DFT results

clean (110) surface of NiAl, surface Ni atom (bonded to 6 Al and 4 Ni, and to Cl of the adsorbate; 0.1 Å below the adsorbate-free surface's top heavy atom) beside reacted GaCl3 (split into Cl2Ga (on Al and Ni) and Cl (on Al and Ni)), adsorption density 1.08 nm⁻² by r2SCAN+rVV10 (remark: other products may be lower) -> shortest bond length Ni-Al 2.37 Å, longest bond length Ni-Al 2.61 Å, shortest bond length Ni-Ni 2.79 Å, longest bond length Ni-Ni 3.00 Å, bond length Ni-Cl (to the adsorbate) 2.45 Å